Calculated properties

According to r2SCAN+rVV10, the (010) surface of θ (C2/m) Al2O3 (with water at a chemical potential of -1.0 eV from a free molecule's energy at 0 K, lowest termination found) (remark: this method missed its lab check) has a γ$_{surf}$ of 1.14 J m-2.